Computed values

Within r2SCAN + T-matrix, a substitutional nickel impurity in diamond cubic Si (Fd-3m) (charge-neutral) (remark: not checked against measurements; the change in the bonds probably reaches beyond the atoms calculated; rough, as its electronic state depends on the k-points; rough, as an atom is too loosely held to be harmonic) is found to have a frequency of the lowest phonon-scattering resonance, sharp or broad, determined from scattering phase shifts of 1.2 THz. a (V_N + 2F) defect near the interface of SiO<sub>2</sub> on the polar surfaces of GaN (distance from interface 1 1.3 Å, within GaN, (0001) Ga-face in contact with SiO<sub>2</sub>) was studied in HSE (remark: one site in one model), where its spin-only total magnetic moment of the supercell, charge state +1 equals 0.00 μB. A nitrogen interstitial defect in Ta<sub>2</sub>C (P-3m1) (energetically preferred site, N with 6 Ta and 2 C neighbors) was studied in r²SCAN, where its energy quantum of the softest of the three localised nitrogen vibrations with the host held fixed equals 68 meV, its energy quantum of the second-highest of the three localised nitrogen vibrations with the host held fixed equals 68 meV and its ħω_max of the three N modes (fixed host) equals 74 meV. Within r2SCAN+rVV10, a w-AlN(0001) capacitor (Pt(111) electrodes, shorted, V = 0) (8 cation planes thick, fcc Pt strained to fit the film, abrupt single-domain model, with 1 N removed and 1 O added for each outermost cation at its top interface, polarized toward the top interface, planes counted from the interface that the polarization points away from) (remark: not checked against measurements; an electrode reconstructed) is found to have a polar cation–anion off-centring along the film normal in cation layer 7 of 0.53 Å.